First-principles data

Calculations on the (110) surface of Mn2PtPd (Pmmm) (4.4 Å film) with PBEsol (remark: not the ground state) yield a density of electronic states g(E) within roughly 0.2 eV on either side of the Fermi level of 0.462 states/eV per atom and a spin polarisation near the Fermi level of -13.85 %.
With rVV10, we obtain for an atomically thin sheet of trigonal Ca2CdI6 (#162) (1 layer thick) a computed direct band gap of 2.705 eV.
With r2SCAN, we obtain for the (110) surface of bcc Fe (Im-3m) (7.9 Å film) a computed energy band gap of 0.00 eV. As measured, bulk Fe (Im-3m) has a band gap of 0 eV (a metal, no gap).
With r2SCAN, we obtain for a neutral Au vacancy in Pt3Au2 (P-3m1) (35-atom cell) an average outward relaxation of the first-neighbor shell around the defect of -0.053 Å and a maximum host-atom displacement of 0.064 Å.
With r2SCAN, we obtain for a neutral indium interstitial (In_{i}) in monoclinic Sr6AgIn (#12) (32-atom host supercell) a density of electronic states g(E) within roughly 0.4 eV on either side of the Fermi level of 0.881 states/eV per atom.
With optB88-vdW, we obtain for tetragonal Sr2ZnGa3Al4 (#115) a density of electronic states g(E) within roughly 0.4 eV on either side of the Fermi level of 0.249 states/eV per atom.
Calculations on Pb substituting for Ru in B2 TiRu (Pm-3m) (12.5% Pb) with vdW-DF-cx yield a density of electronic states g(E) within roughly 0.4 eV on either side of the Fermi level of 0.723 states/eV per atom.
Calculations on the (11-20) surface plane of rhombohedral LaPdCuGa (#160) (4.3 Å thick) with HSE06 (remark: doubtful: it includes the strain energy of another functional's geometry) yield a specific surface energy of 1.08 J/m2.
With PBEsol, we obtain for a tin substitutional on germanium (Sn_{Ge}) (next to 2 Co and 4 Fe) in monoclinic Fe5CoGe6 (#10) (site fraction 1/12) a substitution energy of 0.62 eV.
With AM05, we obtain for a magnesium substitutional on platinum (Mg_{Pt}) in L12 VPt3 (doped with 4.17% magnesium) a density of electronic states g(E) within roughly 0.4 eV on either side of the Fermi level of 0.973 states/eV per atom, a spin polarisation near the Fermi level of 71.63 % and a highest spin magnetic moment among all atomic sites of 1.469 μB.
With HSE06, we obtain for neutral hydrogen at an interstitial site (H_{i}) in monoclinic BeCdHgTe3 (#8) (36-atom cell, chemical potentials of the pure elements) (remark: doubtful: it includes the strain energy of another functional's geometry) a formation enthalpy of 2.00 eV.
With r2SCAN, we obtain for Cs2La2Bi2S (I4/mmm) a unit-cell parameter a of 5.619 Å, a c lattice constant of 19.62 Å, a density ρ of 5.327 g/cm^3, an avg. NN distance r_NN of 3.236 Å and an average distance from S to its 4 nearest neighbors of 2.809 Å.